Formula & Space group & Case & Method & Remark & Result \\
\hline
(110)-oriented pseudobrookite-type CoTi$_{2}$O$_{5}$ surface & - & on: cation & r2SCAN+U & - & H$_{2}$O adsorption energy at a metal or metalloid cation site -0.93 eV; NH$_{3}$ adsorption energy at a metal or metalloid cation site -1.09 eV; adsorption energy difference (H$_{2}$O minus NH$_{3}$) at a metal or metalloid cation site 0.15 eV \\
(110)-oriented Sc$_{4}$Mg$_{3}$Cu surface & P4/mmm, tetragonal & - & PBEsol & - & WF 3.50 eV \\
(110)-oriented AgAu$_{7}$ surface & Fm$\bar{3}$m, cubic & - & r2SCAN+rVV10 & - & WF 5.01 eV \\
Zn5Se4S & R3m & neutral Se vacancy, Se-rich & HSE06 & - & E$_{f}$ 3.83 eV \\
AgZnInSe$_{3}$ & Cm, monoclinic & carbon interstitial defect & r2SCAN+rVV10, against HSE06's band edges & - & donor level below the CBM 0.72 eV; deepest defect transition level, from the nearer of the VBM and CBM 0.23 eV \\
AgGe$_{2}$As$_{3}$ & Cc, monoclinic & - & r2SCAN+rVV10 & - & calculated energy gap 0.00 eV \\
(131)-oriented Y$_{5}$ScN$_{6}$ surface & C2/m, monoclinic & - & r2SCAN+rVV10 & - & surface formation energy 1.33 J/m^2 \\
Li$_{2}$CeP$_{2}$ & P$\bar{3}$m1, trigonal & - & r2SCAN & - & total magnetic moment per atom 0.00 Bohr magnetons per atom \\
Zr5Sb3 & P63/mcm & (0001) surface & r2SCAN & - & WF 3.24 eV \\
GdMo$_{5}$O$_{8}$ & P2$_{1}$/c, monoclinic & - & r2SCAN+U & - & total magnetic moment per atom 0.00 Bohr magnetons per atom \\
(102)-oriented ordered In$_{0.75}$Ga$_{0.25}$Sb surface & I$\bar{4}$2m, tetragonal & - & r2SCAN & on (102), C next to Ga, H to Sb & CH$_{4}$ dissociated-state energy with the fragments next to each other (r2SCAN meta-GGA) 0.84 eV \\
(111)-oriented SrIr$_{4}$In$_{2}$Ge$_{4}$ surface & I$\bar{4}$2m, tetragonal & - & r2SCAN & may be polar & surface formation energy 1.42 J/m^2 \\
CoNi2 & Immm & - & r2SCAN & - & atomic volume 10.5 Å3/atom \\
Ga35AlSe36 & P3m1 & - & HSE06+D3 & - & heat of formation -0.68 eV atom⁻¹ \\
ordered Mg$_{0.2}$Hg$_{0.8}$Te & I$\bar{4}$m2, tetragonal & copper interstitial defect & r2SCAN & - & binding energy E$_{b}$ of one inserted Cu atom -1.20 eV; ΔV on adding one Cu atom 20.0 Å3; change in total cell magnetisation on addition of one copper atom 0.00 μB \\
Pt$_{7}$Ag & Fm$\bar{3}$m, cubic & - & r2SCAN & - & elastic shear modulus 69 GPa; tensile modulus 189 GPa \\
LaRh$_{6}$Ge$_{4}$ & P$\bar{6}$m2, hexagonal & - & r2SCAN & - & elastic shear modulus 82 GPa; tensile modulus 216 GPa \\
Bi3InTe6 & Cm & - & HSE06 & - & calculated energy gap 0.70 eV \\
orthorhombic PtGe & - & - & r2SCAN & metallic, and in good metals electrons carry most of the heat & electronic thermal conductivity from the Wiedemann–Franz law at room temperature 33.00 W/m·K; Debye-averaged speed of sound 2.41 km s⁻¹; fastest elastic wave speed in any crystal direction 4.40 km s⁻¹; minimum acoustic velocity v$_{min}$ over all propagation directions 1.87 km s⁻¹; characteristic acoustic impedance of the polycrystalline material 57.5 MRayl; amorphous limit of the lattice thermal conductivity at room temperature from the Cahill model 0.69 W/m·K \\
ordered Mg$_{0.4}$Hg$_{0.4}$Cd$_{0.2}$Se & I$\bar{4}$m2, tetragonal & - & r2SCAN+rVV10 & - & atomic volume 27.6 Å3/atom \\
Pr$_{9}$In$_{3}$N$_{2}$ & P$\bar{3}$m1, trigonal & - & r2SCAN & 4f moments left out & total magnetic moment per atom 0.00 Bohr magnetons per atom \\
TiNbB$_{2}$ & Amm2, orthorhombic & - & r2SCAN+rVV10 & - & K$_{0}$ 247 GPa \\
Pb$_{3}$As$_{2}$ & R$\bar{3}$m, rhombohedral & compare: elements & LDA & - & LDA equilibrium volume 27.21 Å3/atom; energy of formation ΔE$_{f}$ (DFT-LDA) -0.015 eV atom⁻¹ \\
Ni3Sn-type GdAl$_{3}$ & - & - & r2SCAN, from the Fermi surface & - & average Drude plasma frequency 3.67 eV \\